Within r2SCAN meta-GGA, BaY₂Si₂O₇F₂ in P1̄ is found to have a depth of the self-trapped electron's level of 1.74 eV and an electron self-trapping energy of 0.59 eV.

Within r2SCAN meta-GGA, RaCrO₄ in I4₁/a is found to have a depth of the self-trapped electron's level of 1.84 eV and an electron self-trapping energy of 0.83 eV.

YTa(AsO4)2(SeO4) in Cc was studied in r2SCAN meta-GGA, where its depth of the self-trapped electron's level equals 3.87 eV and its electron self-trapping energy equals 1.80 eV.

Lu2MoO6 in C2/c was studied in r2SCAN meta-GGA, where its depth of the self-trapped electron's level equals 1.52 eV and its electron self-trapping energy equals 0.66 eV.

Within r2SCAN meta-GGA, Tl2MoO4 in C2 is found to have a depth of the self-trapped electron's level of 1.69 eV and an electron self-trapping energy of 0.60 eV.

β-Ba₂TiO₄ was studied in r2SCAN meta-GGA, where its depth of the self-trapped electron's level equals 2.01 eV, its electron self-trapping energy equals 0.67 eV and its self-trapping energy of an electron on a metal or metalloid equals 0.67 eV.

Within r2SCAN meta-GGA, layered perovskite Sr₂Nb₂O₇ in Cmc2₁ is found to have a depth of the self-trapped electron's level of 0.86 eV, an electron self-trapping energy of 0.23 eV and a self-trapping energy of an electron on a metal or metalloid of 0.23 eV.

Within r2SCAN meta-GGA, Sr2YNbO6 in P21/c is found to have a depth of the self-trapped electron's level of 1.21 eV, an electron self-trapping energy of 0.33 eV and a self-trapping energy of an electron on a metal or metalloid of 0.33 eV.